DFT results

According to r²SCAN, Mg2PtZn6 (P-3m1) has a Fermi-level DOS projected onto Pt 5d orbitals (per eV per Pt atom) of 0.21 and a Fermi-level DOS projected onto Zn 3d orbitals (per eV per Zn atom) of 0.007.
At the r²SCAN level, La3Cu4Ge4 (Immm) shows a Fermi-level DOS projected onto La 5d orbitals (per eV per La atom) of 0.40, a Fermi-level DOS projected onto La 4f orbitals (per eV per La atom) of 0.048, a Fermi-level DOS projected onto Cu 3d orbitals (per eV per Cu atom) of 0.11, a Fermi-level DOS projected onto Ge 4s orbitals (per eV per Ge atom) of 0.011 and a Fermi-level DOS projected onto Ge 4p orbitals (per eV per Ge atom) of 0.25.
According to r²SCAN, Y$_3$Rh$_3$Ga intermetallic (Cmcm, orthorhombic) has a Fermi-level DOS projected onto Y 4d orbitals (per eV per Y atom) of 0.59, a Fermi-level DOS projected onto Rh 4d orbitals (per eV per Rh atom) of 0.34, a Fermi-level DOS projected onto Ga 4s orbitals (per eV per Ga atom) of 0.048 and a Fermi-level DOS projected onto Ga 4p orbitals (per eV per Ga atom) of 0.34.
At the r²SCAN level, MgPd$_2$Au$_5$ intermetallic (Pbam, orthorhombic) shows a Fermi-level DOS projected onto Pd 4d orbitals (per eV per Pd atom) of 0.15 and a Fermi-level DOS projected onto Au 5d orbitals (per eV per Au atom) of 0.075.
According to r²SCAN, NiPtCu intermetallic (P4/nmm, tetragonal) has a Fermi-level DOS projected onto Ni 3d orbitals (per eV per Ni atom) of 0.81, a Fermi-level DOS projected onto Pt 5d orbitals (per eV per Pt atom) of 0.41 and a Fermi-level DOS projected onto Cu 3d orbitals (per eV per Cu atom) of 0.12.
At the r²SCAN level, TiNi$_{14}$Al intermetallic (P4/mmm, tetragonal) shows a Fermi-level DOS projected onto Ti 3d orbitals (per eV per Ti atom) of 0.41, a Fermi-level DOS projected onto Ni 3d orbitals (per eV per Ni atom) of 1.11 and a Fermi-level DOS projected onto Al 3p orbitals (per eV per Al atom) of 0.19.
According to r2SCAN+rVV10, La$_6$GeAs$_3$Cl$_2$ (C2/m, monoclinic) has a Fermi-level DOS projected onto Cl 3p orbitals (per eV per Cl atom) of 0.038.
According to r²SCAN, Zr$_2$CuAl$_2$ intermetallic (C2/m, monoclinic) has a Fermi-level DOS projected onto Zr 4d orbitals (per eV per Zr atom) of 0.80, a Fermi-level DOS projected onto Cu 3d orbitals (per eV per Cu atom) of 0.11 and a Fermi-level DOS projected onto Al 3p orbitals (per eV per Al atom) of 0.21.
At the r²SCAN level, SrAgGa intermetallic (P6$_3$/mmc, hexagonal) shows a Fermi-level DOS projected onto Sr 4d orbitals (per eV per Sr atom) of 0.54, a Fermi-level DOS projected onto Ag 4d orbitals (per eV per Ag atom) of 0.079, a Fermi-level DOS projected onto Ga 4s orbitals (per eV per Ga atom) of 0.028 and a Fermi-level DOS projected onto Ga 4p orbitals (per eV per Ga atom) of 1.20.
According to r²SCAN, Au$_2$Zn$_2$Bi intermetallic (I4/mmm, tetragonal) has a Fermi-level DOS projected onto Au 5d orbitals (per eV per Au atom) of 0.076, a Fermi-level DOS projected onto Zn 3d orbitals (per eV per Zn atom) of 0.006, a Fermi-level DOS projected onto Bi 6s orbitals (per eV per Bi atom) of 0.013 and a Fermi-level DOS projected onto Bi 6p orbitals (per eV per Bi atom) of 0.81.
At the r²SCAN level, MnRhGa$_2$ intermetallic (P4/mmm, tetragonal) shows a Fermi-level DOS projected onto Mn 3d orbitals (per eV per Mn atom) of 0.65, a Fermi-level DOS projected onto Rh 4d orbitals (per eV per Rh atom) of 0.50, a Fermi-level DOS projected onto Ga 4s orbitals (per eV per Ga atom) of 0.057 and a Fermi-level DOS projected onto Ga 4p orbitals (per eV per Ga atom) of 0.19.
At the r²SCAN level, NiRhPt$_6$ intermetallic (P4/mmm, tetragonal) shows a Fermi-level DOS projected onto Ni 3d orbitals (per eV per Ni atom) of 1.47, a Fermi-level DOS projected onto Rh 4d orbitals (per eV per Rh atom) of 1.15 and a Fermi-level DOS projected onto Pt 5d orbitals (per eV per Pt atom) of 0.93.
At the r²SCAN level, the barium lanthanum rhenium oxide Ba$_2$LaReO$_6$ (Fm$\bar{3}$m, cubic) shows a Fermi-level DOS projected onto Ba 5d orbitals (per eV per Ba atom) of 0.11, a Fermi-level DOS projected onto La 5d orbitals (per eV per La atom) of 0.063, a Fermi-level DOS projected onto La 4f orbitals (per eV per La atom) of 0.077, a Fermi-level DOS projected onto Re 5d orbitals (per eV per Re atom) of 2.36 and a Fermi-level DOS projected onto O 2p orbitals (per eV per O atom) of 0.22.
According to r²SCAN, the titanium chromium germanide Ti$_8$CrGe$_2$ (Immm, orthorhombic) has a Fermi-level DOS projected onto Ti 3d orbitals (per eV per Ti atom) of 0.66, a Fermi-level DOS projected onto Cr 3d orbitals (per eV per Cr atom) of 0.32, a Fermi-level DOS projected onto Ge 4s orbitals (per eV per Ge atom) of 0.007 and a Fermi-level DOS projected onto Ge 4p orbitals (per eV per Ge atom) of 0.097.
According to r²SCAN, VCu$_4$Zn$_5$ intermetallic (P4/mmm, tetragonal) has a Fermi-level DOS projected onto V 3d orbitals (per eV per V atom) of 0.70, a Fermi-level DOS projected onto Cu 3d orbitals (per eV per Cu atom) of 0.068 and a Fermi-level DOS projected onto Zn 3d orbitals (per eV per Zn atom) of 0.008.
At the r²SCAN level, MgAg$_{14}$Au intermetallic (Amm2, orthorhombic) shows a Fermi-level DOS projected onto Ag 4d orbitals (per eV per Ag atom) of 0.037 and a Fermi-level DOS projected onto Au 5d orbitals (per eV per Au atom) of 0.065.
According to r²SCAN, Au7Zn2Ga2 (Imm2) has a Fermi-level DOS projected onto Au 5d orbitals (per eV per Au atom) of 0.084, a Fermi-level DOS projected onto Zn 3d orbitals (per eV per Zn atom) of 0.007, a Fermi-level DOS projected onto Ga 4s orbitals (per eV per Ga atom) of 0.15 and a Fermi-level DOS projected onto Ga 4p orbitals (per eV per Ga atom) of 0.37.
According to r²SCAN, the nickel palladium selenide NiPdSe$_2$ (P$\bar{1}$, triclinic) has a Fermi-level DOS projected onto Ni 3d orbitals (per eV per Ni atom) of 0.091, a Fermi-level DOS projected onto Pd 4d orbitals (per eV per Pd atom) of 0.032 and a Fermi-level DOS projected onto Se 4p orbitals (per eV per Se atom) of 0.072.
At the r²SCAN level, Ti2Rh9Pd (P4/mmm) shows a Fermi-level DOS projected onto Ti 3d orbitals (per eV per Ti atom) of 0.39, a Fermi-level DOS projected onto Rh 4d orbitals (per eV per Rh atom) of 0.85 and a Fermi-level DOS projected onto Pd 4d orbitals (per eV per Pd atom) of 0.94.
According to r²SCAN, Hf$_2$Ru$_3$In intermetallic (P4/mmm, tetragonal) has a Fermi-level DOS projected onto Hf 5d orbitals (per eV per Hf atom) of 0.27, a Fermi-level DOS projected onto Ru 4d orbitals (per eV per Ru atom) of 0.31, a Fermi-level DOS projected onto In 5s orbitals (per eV per In atom) of 0.029 and a Fermi-level DOS projected onto In 5p orbitals (per eV per In atom) of 0.23.
According to r2SCAN+rVV10, the palladium telluride Pd$_2$Te$_3$ (R$\bar{3}$m, rhombohedral) has a Fermi-level DOS projected onto Pd 4d orbitals (per eV per Pd atom) of 0.33, a Fermi-level DOS projected onto Te 5s orbitals (per eV per Te atom) of 0.032 and a Fermi-level DOS projected onto Te 5p orbitals (per eV per Te atom) of 0.55.
According to r²SCAN, Y$_2$ScIn$_9$ intermetallic (P4/mmm, tetragonal) has a Fermi-level DOS projected onto Y 4d orbitals (per eV per Y atom) of 0.53, a Fermi-level DOS projected onto Sc 3d orbitals (per eV per Sc atom) of 0.72, a Fermi-level DOS projected onto In 5s orbitals (per eV per In atom) of 0.13 and a Fermi-level DOS projected onto In 5p orbitals (per eV per In atom) of 0.27.
At the r²SCAN level, the magnesium platinum boride Mg$_2$Pt$_6$B (P4/mmm, tetragonal) shows a Fermi-level DOS projected onto Pt 5d orbitals (per eV per Pt atom) of 0.54 and a Fermi-level DOS projected onto B 2p orbitals (per eV per B atom) of 0.12.
According to r²SCAN, SrCaLa$_2$Co intermetallic (P4/mmm, tetragonal) has a Fermi-level DOS projected onto Sr 4d orbitals (per eV per Sr atom) of 0.71, a Fermi-level DOS projected onto Ca 3d orbitals (per eV per Ca atom) of 0.41, a Fermi-level DOS projected onto La 5d orbitals (per eV per La atom) of 0.82, a Fermi-level DOS projected onto La 4f orbitals (per eV per La atom) of 0.082 and a Fermi-level DOS projected onto Co 3d orbitals (per eV per Co atom) of 0.38.